DFT results

Compound & System & Method & Remark & Result \\
\hline
Ru(0001), with a full layer of H in fcc hollows & N atom (in C11H24N3Zr, which has no bond to the surface; bonded to 2 C and Zr; one of 2 alike) of reacted ZrCp(NMe2)3 (turned into C11H24N3Zr (with H from the slab, with no bond to the surface)), coverage 0.99 per nm² & r²SCAN ΔSCF on r²SCAN+rVV10 geometries & its lab check passed, but had no case like this; other products may be lower; the hole is probably overscreened in this small cell; a charge-transfer final state, so the main line may lie higher & binding energy E$_{b}$ of the nitrogen 1s level with respect to the Fermi energy after calibration to one experimental line 399.26 eV \\
non-crystalline SiO$_{2}$ carrying 4.1 OH per nm² of surface & N atom (in a molecule with no bond to the surface; bonded to 3 C; accepting an H bond from O) of intact adsorbed NMe3, coverage 0.69 per nm² & r²SCAN ΔSCF on r²SCAN+rVV10 geometries & its lab check passed, but had no case like this; one small patch, and a learned potential made the glass; the surface is metastable, as it has a lower form; at best metastable, as a reacted form is lower & N 1s BE (vs. E$_{vac}$ of the adsorbate-free surface, one-point calibration to experiment) 405.90 eV \\
β-Si$_{3}$N$_{4}$(0001) slab terminated by 6.0 NH$_{2}$ and 6.0 NH per square nanometer of surface & surface N atom (bonded to 2 Si, and to In of the adsorbate; 1.5 Å below the adsorbate-free surface's top heavy atom) beside the adsorbed product of the step N-InMe2* + NH3 → N-InMe(NH2)* + CH4 (earlier: InMe3 binds at N-H and loses Me as CH4), coverage 0.67 per nm² & HSE06 ΔSCF on r²SCAN+rVV10 geometries & its lab check passed, but had no case like this; the product may have lower forms & N 1s BE (vs. E$_{vac}$ of the adsorbate-free surface, one-point calibration to experiment) 399.85 eV; N 1s binding energy shift relative to the substrate peak -0.58 eV \\
clean Ir(111) & N atom (in C9H17N2Zr; bonded to 2 C and Zr, and to Ir of the surface; one of 2 alike) of reacted ZrCp(NMe2)3 (split into C9H17N2Zr (on Ir) and C2H6N (on Ir)), coverage 0.98 per nm² & RPBE ΔSCF on r²SCAN+rVV10 geometries & its lab check passed, but had no case like this; other products may be lower & binding energy E$_{b}$ of the nitrogen 1s level with respect to the Fermi energy after calibration to one experimental line 398.67 eV \\
(10-10) surface of AlN with one NH$_{2}$ group bound to each outermost aluminum atom and one hydrogen atom to each outermost nitrogen atom & surface N atom (bonded to 3 H and Al; donating an H bond to Cl, donating an H bond to N; 0.1 Å above the adsorbate-free surface's top heavy atom) beside reacted HCl (split into Cl (with no bond to the surface) and H (on N)), coverage 1.08 per nm² & PBEsol ΔSCF on r²SCAN+rVV10 geometries & its lab check passed, but had no case like this; other products may be lower & N 1s BE (vs. E$_{vac}$ of the adsorbate-free surface, one-point calibration to experiment) 403.87 eV; N 1s binding energy shift relative to the substrate peak 2.93 eV \\
bare Mo(110) & N atom (in C8H24N4Ta; bonded to 2 C and Ta, and to Mo of the surface; one of 3 alike) of the adsorbed product of the step Ta(NMe2)5 → Ta(NMe2)4* + NMe2*, coverage 0.89 per nm² & PBEsol ΔSCF on r²SCAN+rVV10 geometries & its lab check passed, but had no case like this; the product may have lower forms & binding energy E$_{b}$ of the nitrogen 1s level with respect to the Fermi energy after calibration to one experimental line 399.32 eV \\
clean monoclinic HfO$_{2}$(-111) surface & N atom (bonded to N) of intact adsorbed N2O, coverage 0.76 per nm² & PBEsol ΔSCF on r²SCAN+rVV10 geometries & its lab check passed, but had no case like this; less sure, as electrons probably drifted into a level that the hole pulls down & N 1s BE (vs. E$_{vac}$ of the adsorbate-free surface, one-point calibration to experiment) 407.33 eV \\
bare a-InGaZnO$_{4}$ surface & N atom (bonded to 2 C and Ta; one of 3 alike) of intact adsorbed Ta(NMe2)5, coverage 0.86 per nm² & r²SCAN ΔSCF on r²SCAN+rVV10 geometries & its lab check passed, but had no case like this; one small patch, and a learned potential made the glass; partly dissociated, with a bond stretched by over 18%; at best metastable, as a reacted form is lower; a bond of the surface opens & N 1s BE (vs. E$_{vac}$ of the adsorbate-free surface, one-point calibration to experiment) 403.49 eV \\
Cl-terminated Si(100)-(2×1) (one Cl per dimer atom) & N atom (in C8H24N4Zr; bonded to 2 C and Zr; one of 3 alike) of reacted Zr(NMe2)4 (split into C6H18ClN3Zr (with Cl from the slab, with no bond to the surface) and C2H6N (on Si)), coverage 0.85 per nm² & r²SCAN ΔSCF on r²SCAN+rVV10 geometries & its lab check passed, but had no case like this; other products may be lower & N 1s BE (vs. E$_{vac}$ of the adsorbate-free surface, one-point calibration to experiment) 402.99 eV \\
pristine MgO(100) & N atom (bonded to H and 2 C, and to Mg of the surface) of intact adsorbed HNMe2, coverage 0.71 per nm² & PBEsol ΔSCF on r²SCAN+rVV10 geometries & - & N 1s BE (vs. E$_{vac}$ of the adsorbate-free surface, one-point calibration to experiment) 404.79 eV \\
bare TiN(100) & surface N atom (bonded to 5 Ti, and to Mo of the adsorbate; 0.1 Å below the adsorbate-free surface's top heavy atom) beside the adsorbed product of the step MoO2Cl* → MoO2* + Cl* (earlier: MoO2Cl2 dissociates at its bond to Cl), coverage 0.86 per nm² & PBEsol ΔSCF on r²SCAN+rVV10 geometries & its lab check passed, but had no case like this; the product may have lower forms & binding energy E$_{b}$ of the nitrogen 1s level with respect to the Fermi energy after calibration to one experimental line 397.92 eV; N 1s binding energy shift relative to the substrate peak 0.48 eV \\
gaseous benzotriazole & N atom (bonded to N and C), isolated molecule & PBEsol ΔSCF on r²SCAN+rVV10 geometries & - & N 1s binding energy (referenced to the vacuum level, calibrated to one measured line) 405.26 eV; XPS chemical shift of N 1s vs. N bonded to 3 H in NH$_{3}$(g) -0.26 eV \\